r²SCAN+rVV10 run on intermetallic SrAuBi (space group P63/mmc) finished: Sr-site V_zz = 0.55 ×10²¹ V/m², (V_xx − V_yy)/V_zz at the Sr site = 0.00, Sr quadrupolar coupling magnitude = 4.08 MHz, highest ν_NQR(Sr) = 0.680 MHz, Bi-site V_zz = -57.3 ×10²¹ V/m², (V_xx − V_yy)/V_zz at the Bi site = 0.00
r²SCAN run on intermetallic Y2CoGa3 (space group Cm) finished: Co-site V_zz = 3.67 ×10²¹ V/m², (V_xx − V_yy)/V_zz at the Co site = 0.18, Co quadrupolar coupling magnitude = 37.3 MHz, highest ν_NQR(Co) = 7.97 MHz